Simulation summary

crystal & case & functional & least positive Hirshfeld charge on one Al atom [e] & most positive Hirshfeld charge on one Al atom [e] & lowest Hirshfeld spin population on one Al atom & highest Hirshfeld spin population on one Al atom \\
\hline
gaseous [(Al(NMe2)3)2]⁺ & doublet, rearranged, cation of: tris(dimethylamido)aluminium dimer & ωB97X-D3(BJ) & 0.50 & 0.52 & 0.00 & 0.03 \\